DFT results

* Hf<sub>4</sub>RuOs<sub>3</sub> (I4/mmm, no. 139): DFT (r2SCAN) net magnetization 0.00 Bohr magnetons per atom
* ZrBeB (P-6m2, no. 187): DFT (r2SCAN) net magnetization 0.00 Bohr magnetons per atom
* Na<sub>3</sub>WO<sub>3</sub>F<sub>3</sub> (R3, no. 146): DFT (r2SCAN) net magnetization 0.00 Bohr magnetons per atom
* Li<sub>2</sub>Mo<sub>5</sub>Ga (P4/mmm, no. 123): DFT (PBE) net magnetization 0.00 Bohr magnetons per atom
* LuSn<sub>2</sub>NbO<sub>6</sub> (R3m, no. 160): DFT (r2SCAN) net magnetization 0.00 Bohr magnetons per atom
* Pb<sub>3</sub>HgBr<sub>6</sub> (C2/m, no. 12): r2SCAN+rVV10 net magnetization 0.00 Bohr magnetons per atom
* Ba<sub>6</sub>Co<sub>5</sub>NbO<sub>17</sub> (R3m, no. 160): r2SCAN+U (remark: the magnetic order is undecided) net magnetization 0.34 Bohr magnetons per atom
* MgF2·5H2O (Pbcn): r2SCAN+D3 net magnetization 0.00 Bohr magnetons per atom
* Cs<sub>3</sub>GeF<sub>7</sub> (Pm-3m, no. 221): r2SCAN+rVV10 net magnetization 0.00 Bohr magnetons per atom
* inverse spinel nickel manganite (P4<sub>1</sub>22, no. 91): hybrid DFT (HSE06) net magnetization 0.86 Bohr magnetons per atom [measured: NiMn2O4 (Fd-3m): saturation moment per atom 0.0943 μB (cation distribution parameter y = 0.80)]
* NaPbFe<sub>2</sub>O<sub>6</sub> (P312, no. 149): DFT (r2SCAN) (remark: the magnetic order is undecided) net magnetization 0.30 Bohr magnetons per atom
* vanadium mononitride (VN) (P6<sub>3</sub>/mmc, no. 194): DFT (PBE) net magnetization 0.00 Bohr magnetons per atom
* Ba<sub>4</sub>(Se<sub>2</sub>)(HF<sub>2</sub>)<sub>2</sub>F<sub>4</sub> (P-1, no. 2): r2SCAN+rVV10 net magnetization 0.00 Bohr magnetons per atom
* BaP3 (P21/c): r2SCAN+rVV10 net magnetization 0.00 Bohr magnetons per atom
* Ca3MoAs3 (R-3): DFT (r2SCAN) net magnetization 0.00 Bohr magnetons per atom
* VMoO4F3 (Cmc21): r2SCAN+rVV10 net magnetization 0.00 Bohr magnetons per atom